Calculated properties

oxygen vacancy close to the interface between amorphous Al₂O₃ and (2̄01) β-Ga₂O₃, 0.7 Å into the amorphous Al2O3 from interface 2, total charge +2, reaction: H in the O vacancy + H on a nearby anion → the vacancy + H2 by r²SCAN + transition-state theory with a kT/h prefactor (remark: one path at one site in one model; the reactants have a lower arrangement; not checked against measurements) → log10 of the forward rate constant (s⁻¹) from the ZPE-corrected barrier at 125 °C 8.9, log10 of the forward rate constant (s⁻¹) from the ZPE-corrected barrier at 400 °C 10.8
wurtzite AlN, Sb_N, net spin 0 μB at charge 0 and 1 μB at charge -1 by HISS (remark: from an extrapolated curve; such barriers missed their lab check, and real ones can be far lower) → Marcus barrier for electron capture in charge state 0 0.14 eV
amorphous InGaZnO_x (In/Ga/Zn molar ratio 1/3/2), O atom (bonded to 2 Ga and 1 Zn; 2.75 Å from the defect) at an O vacancy holding one H (charge -1; as H on metal; the missing O was bonded to 2 Ga and 1 Zn; nearest metals Ga at 1.5 Å, Ga at 1.7 Å, Zn at 2.3 Å, Ga at 3.2 Å and Ga at 3.3 Å) by DFT (r2SCAN) (remark: not checked against measurements; a learned potential made the glass; metals trap two of the electrons, and in HSE06 such forms are almost never as stable as charge +1; without the cell's charged background, about 0.2 eV higher per unit of positive charge; with the core hole its sign may differ) → O 1s binding energy shift in the initial-state approximation, relative to the O mean in the pristine film 0.35 eV, initial-state ΔBE(O 1s) vs. the same atom without the defect 0.08 eV
free-standing Hf₀.₅Zr₀.₅O₂ slab (parent phase: tetragonal P42/nmc, orientation: (101), cation layers: 2), indexed on a 3.6 × 3.6 × 5.2 Å cell, Hf and Zr in alternate planes, with 4 × (O replaced by 2 F) on each face per 45 Å² cell by r²SCAN+rVV10 (remark: not checked against measurements; the film left that phase as it relaxed, and what it became depends on the search) → percent change in the distance between cation planes 1 and 2 with respect to the bulk (counting from the side with the higher vacuum level) 26.1 %
diamond-cubic Ge (Fd3̄m, #227), Crᵢ, at the measured lattice, charge +1, spin 5/2, about Td symmetry, nucleus: Cr with 10 Ge at 2.57 to 2.86 Å, part of the defect and with the most spin by hybrid DFT (HSE06) → integrated spin magnetization in the atom's Voronoi volume 4.228 electrons, s contribution to the site's PAW-sphere spin magnetisation 0.035 electrons, PAW-sphere p spin population of the atom 0.035 electrons, integrated d spin density inside the atomic PAW sphere 3.917 electrons
BN, recoiling B atom, hexagonal BN structure, bonded to 3 N, 192-atom cell at 0 K, at r2SCAN+rVV10's lattice, kicked along [1 -0.49 -0.51 -0.02], 31° from pointing at a bonded neighbour, on a line that passes 0.1 Å from the B atom 2.5 Å ahead, one trajectory after a recoil of 67.5 eV by r²SCAN molecular dynamics → displacement of the primary knock-on atom from its lattice site at 258.15 fs 1.03 Å
α-cristobalite SiO₂(101) with a single-silanol density of 4.9 nm⁻², band of the O-H stretch of hydrogen-bonded OH bonded to Si (one mode per cell) at the reacting site after the step Zr-O-H* + HfCl4 → Zr-O-HfCl3* + HCl (earlier: ZrCl4 binds at O-H and loses Cl as HCl, then H2O replaces the grafted group's Cl with OH, releasing HCl (three times)), 1.6 nm² cell by r²SCAN+rVV10 (remark: not checked against measurements; the product may have lower forms) → infrared intensity per cell for polarization perpendicular to the surface 130 km/mol
SiO₂/GaN(11̄00) interface, Si atom (bonded to 3 O at 1.58 to 1.71 Å and 1 N at 1.82 Å; 2.7 Å from the defect's centre; 0.9 Å into the amorphous SiO2 from the interface) at an O vacancy (charge +2; 1.4 Å into the amorphous SiO2 from the interface) in a stack by PBEsol ΔSCF on HSE06 geometries (remark: atoms' shifts narrowly missed their lab check; one small model of the interface; the frozen core made Si's shifts 12% too large in test molecules) → Si 2p CLS vs. mean BE inside defect-free a-SiO₂ 0.37 eV, initial-state (IS) core-level shift ΔE_IS of Si 2p, with the mean binding energy inside the defect-free amorphous SiO₂ taken as zero 1.01 eV, core-hole relaxation contribution to the Si 2p chemical shift vs. the defect-free a-SiO₂ interior average -0.64 eV
amorphous InGaZnO_x (In/Ga/Zn molar ratio 4/1/1), Zn atom (neighbours O at 1.87, 1.94, 1.98 and 2.01 Å; nearest metal In at 3.05 Å; 2.19 Å from the defect) at an O vacancy (charge +2; the missing O was bonded to 2 In, 1 Ga and 1 Zn; nearest metals Zn at 2.2 Å, Ga at 2.3 Å, In at 2.5 Å, In at 2.5 Å and Ga at 3.2 Å) by LAK on r²SCAN geometries (remark: such values missed their lab check; a learned potential made the glass; includes a lasting rearrangement of the glass) → zinc-67 quadrupolar coupling C_Q -21.1 MHz, electric field gradient asymmetry parameter 0.80
TaN (P6̄2m, #189), Ir hopping between interstitial positions by DFT (r2SCAN) → Bader charge on Ir in the most stable configuration -1.52 e, Ir magnetic moment in the lowest-energy configuration 0 μB, relaxation volume Ω_rel of the lowest-energy state 23.1 Å^3, shortest Ir-Ta distance in the lowest-energy state 2.25 Å, shortest Ir-N distance in the lowest-energy state 2.29 Å
Re (P6₃/mmc, #194), magnesium impurity atoms dissolved by DFT (r2SCAN) (remark: this method missed its lab check on differences between solutes) → activation energy for vacancy-mediated diffusion at equilibrium, referenced to the most stable site 4.75 eV
amorphous GaZnO_x (Ga/Zn = 1/2), O atom (bonded to 4 Zn; 3.97 Å from the defect) at an O vacancy (charge 0; the missing O was bonded to 4 Zn; nearest metals Zn at 1.7 Å, Zn at 1.8 Å, Zn at 2.0 Å, Zn at 3.1 Å and Zn at 3.3 Å) by DFT (r2SCAN) (remark: not checked against measurements; a learned potential made the glass; with the core hole its sign may differ) → O 1s binding energy shift in the initial-state approximation, relative to the O mean in the pristine film 0.14 eV, initial-state ΔBE(O 1s) vs. the same atom without the defect -0.02 eV
zinc-blende GaP (F4̄3m, #216), (Hᵢ + N_P) complex, charge 0, C3v symmetry, local vibrational mode: the 3rd highest of 4, 2-fold degenerate by RPBE at r²SCAN's lattice → harmonic frequency calculated in the 64-atom host supercell with one k-point 471 cm⁻¹
the gas-phase ligand exchange MoOCl4 + Ga(CH3)3 → MoO(CH3)Cl3 + Ga(CH3)2Cl by transition-state theory with Eckart tunneling on ωB97M-V//ωB97X-D3(BJ) (remark: not checked against measurements; overstated, as the saddle lies below the reactants) → base-10 logarithm of the high-pressure-limit probability of reaction per collision at 100 °C -5.8, base-10 logarithm of the high-pressure-limit probability of reaction per collision at 200 °C -5.8, base-10 logarithm of the high-pressure-limit probability of reaction per collision at 300 °C -5.9, base-10 logarithm of the high-pressure-limit probability of reaction per collision at 400 °C -5.8
adsorbed CuCl on the aluminum-terminated (001) surface of θ-phase CuAl₂ already carrying 6.2 C₂H₅ per square nanometer, 1.46 nm² cell by RPBE//rev-vdW-DF2 (remark: the same calculation in rev-vdW-DF2 missed its lab check on clean surfaces; the surface itself rearranges; an adsorbed state may be short-lived; the layer has a lower arrangement that the search missed) → ΔE_ads relative to the clean surface (positive = weaker adsorption) 1.27 eV
Ir(111), with a quarter layer of O in fcc hollows (2×2), band of the C-C stretch of CH bonded to two C and Ir (mixed with the bend of CH bonded to two C and Ir; the higher in wavenumber of 2 such; one mode per cell) at the reacting site after the step RuCp2 → Ru(C5H5)* + C5H5*, 1.0 nm² cell by rev-vdW-DF2 (remark: not checked against measurements; the product may have lower forms) → infrared intensity per cell for polarization perpendicular to the surface 0.0 km/mol
amorphous InGaO_x (In/Ga = 2/1), In atom (bonded to 5 O and 1 H; to 6 O without the defect; 1.97 Å from the defect) at an O vacancy holding two H (charge +2; as one H on metal and a hydroxyl; the missing O was bonded to 4 In; nearest metals In at 2.1 Å, In at 2.2 Å, In at 2.5 Å, In at 2.6 Å and Ga at 3.6 Å) by HSE06 on r²SCAN geometries (remark: such values missed their lab check, which had only other elements; a learned potential made the glass) → ¹¹⁵In nuclear quadrupole coupling constant (C_Q) 88 MHz
ZrSiO₄ (I4₁/amd, #141), (P_Si + Al_Si) complex, charge +1, spin 1/2, about Cs symmetry, nucleus: Zr with 8 O at 2.12 to 2.34 Å, 2.34 Å from the atom with the most spin by DD-PBE0 on HSE06 geometries (remark: the isotropic part is numerically unsure by about 3 MHz; the isotropic part lacks core polarization) → isotropic hyperfine parameter a for zirconium-91 6.52 MHz
bare Mo(110), loss peak (mostly the antisymmetric deformation of CH3 bonded to three Mo) in the infrared difference spectrum (after less before, reacting groups only, field normal to the surface, 20 cm-1 line width) of the step Me* + H* → CH4 (earlier: CH4 dissociates at a bond to H), 1.1 nm² cell by r²SCAN+rVV10 (remark: such values missed their lab check in r2SCAN+rVV10; the product may have lower forms) → harmonic vibrational frequency 1305 cm⁻¹
a-Si₃N₄ with F and NH (rearranged structure), one impact of a neutral 25 eV Cl atom, incident along the normal, on a line that passes 1.77 Å from H 0.7 Å above the top and 1.30 Å from N at the top, slab at 0 K by r²SCAN+rVV10 on r²SCAN geometries (remark: not checked against measurements; a longer run might end differently; one trajectory, not a mean; a learned potential made the glass) → long-term energy change, relaxed Cl-bearing slab and sputtered species at rest, relative to the intact slab plus the free Cl projectile -0.96 eV
sinoite (Si₂N₂O), (P_Si + C_N) complex, in its lowest form at each charge by hybrid DFT (HSE06) (remark: the pair may not be bound; not checked against measurements) → lowest principal elastic dipole moment at charge -2 and E_F = E_v (positive sign: defect expands the lattice) 5.3 eV, intermediate principal value of the force dipole tensor (elastic dipole, positive for dilation of the crystal) in the -2 charge state, E_F at the valence band top 11.7 eV, largest principal value of the elastic dipole tensor in charge state -2 with the Fermi level at the VBM (positive for lattice expansion) 20.4 eV
dissociation of adsorbed Nb(CH₃)₃Cl₂ into Nb(CH₂)(CH₃)₂Cl₂* and H* on Si-terminated NbSi₂(101̄2) bearing 6.5 CH₃ per nm², 1.53 nm² cell by rev-vdW-DF2 (remark: the barrier may be far too high, as the path may not begin at the reactant's lowest pose; the saddle has no imaginary mode on a rigid slab; the surface itself rearranges; the layer rearranges into a higher form than its reference, and a lower one may exist; may include a further rebuilding of the surface) → C-H separation at the saddle point for the dissociating bond 1.91 Å, net adsorbate charge at the transition state from Bader analysis -1.80 e, zero-point vibrational energy correction to the forward reaction barrier -0.01 eV
V,N-codoped polar orthorhombic ZrO₂ (Pca2₁) with V on 6.25% of cation sites and N on 3.12% of anion sites, stress-free, one quasi-random Zr30V2O62N2 cell by DFT (r2SCAN) (remark: not checked against measurements) → K_VRH 183 GPa, modulus of rigidity (Hill average) 94 GPa
(001) facet of SnF₄, ligand transfer F* + AlCl2(CH3) → Cl* + AlFCl(CH3), which hands Cl to a top Sn atom (originally bonded to 6 F), 1.65 nm² cell by transition-state theory on r²SCAN+rVV10 (remark: this method missed its lab check on barriers; a higher saddle may lie on the way; the products lie above the transition state) → log10 of the surface reaction rate constant in s⁻¹ at 150 °C, from the adsorbed state 9.1, log10 of the surface reaction rate constant in s⁻¹ at 250 °C, from the adsorbed state 9.7, log10 of the surface reaction rate constant in s⁻¹ at 350 °C, from the adsorbed state 10.2
wurtzite-phase ZnO(101̄0) after fluorination, at 11.9 F per nm², etch step *ZnF + HF(g) → *ZnF-F + H (on 1 O), where F is shared with Zn and Zn (HF splitting its H-F bond), at a site with one Zn that starts bonded to O at 1.88, O at 1.93, O at 1.99 and F at 2.05 Å, 1.34 nm² cell by HSE06-D3(BJ)//r²SCAN+rVV10 (remark: the saddle covers only a later part of the step; the surface is metastable, as it has a lower form) → calculated electronic gap of the thin slab model at the TS geometry, counting surface states 2.98 eV
Cl abstraction from adsorbed SiCl₃OC(CH₃)(CHC(CH₃)(O)) to give adsorbed SiCl₂OC(CH₃)(CHC(CH₃)(O)) and adsorbed Cl on the Ni/Si-terminated NiSi(010) surface (axes b < a < c) by harmonic transition-state theory on RPBE//rev-vdW-DF2 (remark: a lower, chelated state may have been missed; may include a sideways shift of the top layer, which this method favours) → base-10 logarithm of the forward reaction rate constant in s⁻¹ at 200 °C 6.0, base-10 logarithm of the forward reaction rate constant in s⁻¹ at 300 °C 7.2, base-10 logarithm of the forward reaction rate constant in s⁻¹ at 400 °C 8.0
an In vacancy near the interface of pseudomorphic In0.5Ga0.5As on InP(001), 3.7 Å into the InP from interface 1, at a site bonded to 4 P by HISS (remark: one site in one model; one charge is only metastable; the defect moves or rebonds away from this site; the same calculation in HSE06 missed its lab check) → E(+1/0) − E_V, with E_V of In₀.₅Ga₀.₅As 0.91 eV
amorphous indium tungsten zinc oxide (In:W:Zn = 3:1:2 in atomic ratio) with interstitial hydrogen, charge -1, as a hydroxyl whose O is bonded to Zn at 1.97 Å, In at 2.15 Å, with the next O 2.02 Å from H by DFT (r2SCAN) (remark: a learned potential made the glass; this method's wavenumbers just missed their lab check) → harmonic ν(O-H) 3503 cm⁻¹, interatomic distance of the O–H bond 0.978 Å, Bader charge of H 0.60 e
pristine W(110), surface W atom (bonded to 10 W, and to C of the adsorbate; level with the adsorbate-free surface's top heavy atom) beside the adsorbed product of the step NMe2* → NMe* + CH3* (earlier: NMe2 is adsorbed alone), coverage 0.88 per nm² by r²SCAN on r²SCAN+rVV10 geometries (remark: the product may have lower forms) → net Bader charge of the tungsten atom in the ground state 0.28 e, net Bader charge of the core-ionized tungsten atom, core-hole charge included -0.30 e
a shorted capacitor of polar (Pca21) Hf0.5Zr0.5O2 (111) between Ru(0001) electrodes, 6 cation planes thick, ordered alloy, hcp Ru strained to fit the film, abrupt single-domain model, polarization counted from cubic fluorite, with Mg in place of all the outermost cations and 1 O removed for each outermost cation at its top interface, polarized away from the top interface, at the interface that the polarization points away from by r²SCAN+rVV10 (remark: not checked against measurements; the film reconstructed here) → interface distance d from the film's terminal cations to the electrode's first atomic layer 2.59 Å, corrugation of the electrode plane nearest the film 0.19 Å, area-normalized Bader charge of the adjacent half-electrode -0.42 e/nm²
bare rutile GeO2(110), ordered monolayer of the amine C4H11N (R-NH2 → RNH2*, R = butyl) by r²SCAN+rVV10 on rev-vdW-DF2 geometries (remark: not checked against measurements; sensitive to the slab's thickness; a small difference, which magnifies errors; at one density or more, not every molecule is bonded to the surface) → differential reaction energy per molecule from 3.74 to 4.20 molecules/nm² (negative = favorable) -0.3 eV
amorphous InGaZnO_x (In/Ga/Zn molar ratio 2/1/3), O atom (bonded to 2 In and 2 Zn; 2.84 Å from the defect) at an O vacancy holding two H (charge +2; as one H on metal and a hydroxyl; the missing O was bonded to 4 In; nearest metals In at 2.2 Å, In at 2.2 Å, In at 2.5 Å, Zn at 3.0 Å and In at 3.1 Å) by LAK on r²SCAN geometries (remark: such values missed their lab check; a learned potential made the glass; includes a lasting rearrangement of the glass) → NQCC C_Q for ¹⁷O 1.60 MHz